DFT results

Formula & Space group & Case & Theory & Remark & Result \\
\hline
BeGa₂S₄ & I4̄ & - & DD-r²SCANH with spin-orbit coupling & - & bandgap difference (lowest direct − fundamental, DD-r2SCANH) 0.00 eV \\
SrPd₃In₂(112̄1) & P6/mmm & - & r²SCAN+rVV10 & - & γ_surf 1.23 J m⁻² \\
Sm₃Pd₇Ga₄(010) & Immm & - & r²SCAN & - & r2SCAN molecular adsorption energy of CH₄ -0.21 eV \\
Ba₃H₅I & R3m & - & HSE & - & calculated bandgap 1.68 eV \\
Co23Rh24CdAs24 & Pm & - & r²SCAN & - & volumetric mass density 10.10 g/cc; decomposition energy ΔE_d (compound minus competing phases) 142 meV/atom; cohesive energy (E_coh) 4.52 eV/atom; DOS at E_F 0.52 per eV per atom \\
Ca24RhRu5O36 & P-3 & - & r²SCAN & - & volumetric mass density 4.26 g/cc; decomposition energy ΔE_d (compound minus competing phases) 14 meV/atom; cohesive energy (E_coh) 5.55 eV/atom \\
ErBi₂O₄Cl & P4/mmm & - & HSE & 4f levels left out & calculated minimum direct band gap 2.85 eV; calculated band gap in the presence of spin-orbit coupling 2.30 eV \\
orthorhombic Y₂W₃O₁₂ & - & Agᵢ & r²SCAN, against HSE06's band edges & - & donor CTL below the CB minimum 1.26 eV; acceptor level above the VBM 5.04 eV; distance of the deepest charge transition level from the closer band edge 1.26 eV \\
InSi₂Bi & I4̄2d & - & a learned potential, on slabs that it relaxed and DFT didn't & - & area-weighted surface energy of the Wulff shape (MLIP-relaxed slabs, no DFT relaxation) 0.546 J m⁻²; relative area of the predominant {hkl} family on the equilibrium crystal shape (ECS), from MLIP-optimized slabs without DFT reoptimization 72 %; flatness of the Wulff polyhedron based on surface slabs relaxed only with a machine-learned force field 1.04; Wulff shape elongation (MLIP-relaxed slabs, no DFT relaxation) 1; ECS sphericity from MLFF-relaxed slabs without DFT relaxation 0.92 \\
Ta₆MnAl₆ & R3̄m & - & r²SCAN & - & largest local moment 3.00 Bohr magnetons; magnetic polarization J 0.00 T; abs((N_↑ − N_↓)/(N_↑ + N_↓)) at E_F 0.00 %; min(E_non-FM) − E_FM -89 meV per magnetic atom \\
Ba2SrWO6 & R-3 & - & HSE & - & volume 15.8 A^3/atom \\
Ba₂ZnS₃(011) & Pnma & - & r²SCAN & - & γ_surf 0.54 J m⁻² \\
Cd₂SnSiP₄ & I4̄ & - & r²SCAN+rVV10 & - & bulk elastic modulus 76 GPa \\
AlSn16(BF4)7F28 & Cm & - & r²SCAN+rVV10 & - & net magnetization 0.00 μ_B/atom \\
Ca₃Ir(011) & Pnma & - & r²SCAN & - & WF 2.72 eV \\
La7Y24SnO48 & R-3 & - & HSE & - & volume 15.5 A^3/atom \\
VCr₂Si₆(100) & C222 & - & r²SCAN & - & WF 4.32 eV \\
BaAu₅ & P6/mmm & - & r²SCAN+rVV10 & - & net magnetization 0.00 μ_B/atom \\
PrThRh2 & Amm2 & - & r²SCAN & - & bulk elastic modulus 101 GPa \\
Cd₅Se₄S & P3m1 & As(Se) & r²SCAN+rVV10, against HSE06's band edges & - & acceptor level above the VBM 0.80 eV; distance of the deepest charge transition level from the closer band edge 0.77 eV \\
GdCoGa₂ & Cmmm & - & r²SCAN & - & particle elongation (Gibbs–Wulff construction) 1.16; flatness of the Wulff construction 1.05; weighted surface energy of the Wulff shape 1.40 J m⁻²; nanoparticle formation energy (size 5 nm) -0.305 eV/atom; equilibrium crystal shape (ECS) sphericity Ψ 0.94 \\
HgCd₂O₃ & R3̄m & - & r²SCAN & - & volumetric mass density 8.68 g/cc; decomposition energy ΔE_d (compound minus competing phases) 7 meV/atom; cohesive energy (E_coh) 2.83 eV/atom \\
LiHf₃N₄ & Pm3̄m & - & r²SCAN & - & E_f -1.78 eV/atom \\
Gd7Sc8RhO16 & C2/m & - & r²SCAN & the magnetic order is undecided & largest local moment 6.88 Bohr magnetons; magnetic polarization J 0.18 T; abs((N_↑ − N_↓)/(N_↑ + N_↓)) at E_F 32 %; min(E_non-FM) − E_FM -6 meV per magnetic atom \\